Computed values

Calculations on Si2Sb2Te3S3 (P1, No. 1) with PBEsol+D3(BJ) (remark: doubtful: it includes the strain energy of another functional's geometry) yield an energy relative to the composition-weighted average of SiSbTe3 and SiSbS3 in their R-3 forms of 19.90 meV per atom.